Simulation summary

Compound, System, Functional, Remark, "ΔE_sol (free gas → lowest-energy site, negative if exothermic, median over 5 cells) [eV]"
amorphous SiO2 (low density), one H2O molecule, r2SCAN on r2SCAN+rVV10 geometries, not checked against measurements; the glass is a bond-switching model, -0.34